First-principles data

Y-Cu-Ga compound YCu$_{3}$Ga$_{2}$ [Cmmm, #65], neutral missing yttrium atom ($\mathrm{v_{Y}}$), 36-atom cell by DFT (PBEsol) -> electronic DOS in a window of about ±0.4 eV centered on the Fermi energy 0.395 states/eV per atom
BaCaAu10 [Pmmm], neutral O interstitial, 24-atom cell by r2SCAN meta-GGA -> electronic DOS in a window of about ±0.4 eV centered on the Fermi energy 0.278 states/eV per atom
Nb-Mo compound Nb$_{3}$Mo$_{2}$ [I4/mmm, #139], iron on the molybdenum site ($\mathrm{Fe_{Mo}}$), 1 in 10 by r2SCAN+SOC -> electronic DOS in a window of about ±0.4 eV centered on the Fermi energy 0.696 states/eV per atom
YRh3Cu2 [P6/mmm], La substituting for Y, 1 in 6 by HSE06 hybrid DFT -> electronic DOS in a window of about ±0.4 eV centered on the Fermi energy 0.678 states/eV per atom
lanthanum bismuth oxide (La$_{2}$BiO$_{2}$) [I4/mmm, #139], gallium on the bismuth site ($\mathrm{Ga_{Bi}}$), 1 in 5 by r2SCAN+D3(BJ)+SOC -> electronic DOS in a window of about ±0.4 eV centered on the Fermi energy 0.285 states/eV per atom
Sc$_{3}$LaI$_{4}$Br$_{4}$ [Cm, #8] by r2SCAN+D3(BJ)-ATM -> electronic DOS in a window of about ±0.4 eV centered on the Fermi energy 0.752 states/eV per atom
tantalum disilicide [P3$_{1}$12, #151], manganese on the tantalum site ($\mathrm{Mn_{Ta}}$), 1 in 9 by HSE06 hybrid DFT -> electronic DOS in a window of about ±0.4 eV centered on the Fermi energy 0.215 states/eV per atom
Zr4CO [P2/m] by rev-vdW-DF2 -> electronic DOS in a window of about ±0.4 eV centered on the Fermi energy 0.815 states/eV per atom